First-principles data

Formula; Symmetry; System; Theory; Maximum distance from Te to its first-shell neighbors [Å]; Lattice strain perpendicular to the (001) planes [%]
Ge₄S₂SeTe; Pm, monoclinic; under biaxial strain of -1% in the (001) plane; rev-vdW-DF2; 3.249; 0.077